pristine molybdenum (110) substrate, surface Mo atom (bonded to 10 Mo, and to O and Mo of the adsorbate; level with the adsorbate-free surface's top heavy atom) beside intact adsorbed MoO2Cl2, areal coverage of 0.89 per square nanometer; RPBE ΔSCF on r2SCAN+rVV10 geometries (remark: its lab check passed, but had no case like this; partly dissociated, with a bond stretched by over 18%; at best metastable, as a reacted form is lower); Mo 3d5/2 core-level binding energy relative to EF (calibrated against one experimental peak) 227.77 eV; Mo 3d5/2 CLS relative to the substrate component -0.12 eV
β-Ga2O3 (C2/m), interstitial C, charge +3, spin 1/2, about Cs symmetry, nucleus: Ga with 6 O at 1.92 to 2.10 Å, 4.59 Å from the atom with the most spin; r2SCAN on HSE06 geometries (remark: this charge is never the stable one); e²qQ/h for ⁶⁹Ga 14.1 MHz; atomic spin population (Voronoi partitioning) 0.002 electrons
Al,Ti-codoped polar orthorhombic (Pca2_1) HfO2 with Al on 6.25% and Ti on 3.12% of the cation sites and compensating vacancies on 1.56% of the O sites, zero stress, one Hf29Al2TiO63 special quasirandom structure (SQS); r2SCAN+rVV10; volumetric mass density 9.956 g/cm^3; effective polar phonon frequency ω_eff 287 cm-1
SiI3OC(CH3)(CHC(CH3)(O)) adsorbate on the Co/Si-terminated (110) surface of CoSi2; rev-vdW-DF2 (remark: this method missed its lab check; a lower, chelated state may have been missed); chemisorption or physisorption energy (negative if bound) -2.17 eV; formation energy, gas references CH4, H2O, SiH4, HI and H2 0.73 eV
*CH3CHOH → *CH3CHO + *H over W(110); rev-vdW-DF2 (remark: not checked against measurements); reaction energy with each species adsorbed separately -1.30 eV
bare bixbyite-type Sc2O3(111), reaction Sc* + Al(CH3)3(g) → [1 Al in Sc's place]* + Sc(CH3)3(g) at a top Sc atom (originally bonded to 5 O), simulation cell with a 1.67 nm² cross-section parallel to the surface; r2SCAN+rVV10 (remark: not checked against measurements); energy change of the conversion reaction 3.04 eV
anatase TiO2, (100) film at +0.5% biaxial strain, space group Imma, the ideal anatase cell's axes, single domain at 0 K and fixed strain; DFT-LDA (remark: the same calculation in r2SCAN+rVV10 missed its lab check); effective out-of-plane k value over ±1 MV/cm 50.4; out-of-plane polarization change ΔP⊥ under an applied field of 1 MV/cm 4.38 μC cm⁻²; energy stored per unit volume at a through-thickness field of 1 MV/cm 2.17 J/cm³
zinc-blende GaP (F-43m), interstitial As; r2SCAN meta-GGA (remark: the spin is unsure; a lower state may be missing); number of singly occupied orbitals in the +3 charge state 0.0; number of singly occupied orbitals in the 0 charge state 1; number of singly occupied orbitals in the -1 charge state 0.0; number of singly occupied orbitals in the -3 charge state 0.0; μ_As in the PAW sphere at defect charge state q = 0 0.19 μ_B